DFT results

Crystal & Symmetry & Functional & Remark & Formation energy referenced to the C2 phases of TiSnS$_2$Se$_2$ and TiSnTe$_2$Se$_2$ [meV atom⁻¹] \\
\hline
TiSnTeSSe$_2$ & P1, no. 1 & optB86b-vdW & doubtful: it includes the strain energy of another functional's geometry & 0.715 \\